tetragonal Al5P2AsBi2 in I-4m2
functional: mBEEF
effective mass of electrons: 0.25 m₀

tetragonal Y2NiMg in P4/mmm, in the unit cell of Y2NiZn
functional: HISS
remark: doubtful
mean Fermi velocity ⟨vF⟩: 5.814 10⁵ m/s

orthorhombic ordered BaZn2AlSi0.5Ge0.5 in Amm2, uniaxially strained by -1.5% along [001]
functional: r²SCAN
remark: without LO-TO splitting
highest-frequency Γ mode without LO–TO splitting: 335 cm⁻¹

tetragonal Ba2CoZnN in P4/mmm
functional: HISS+SOC
calculated Eg: 0.00 eV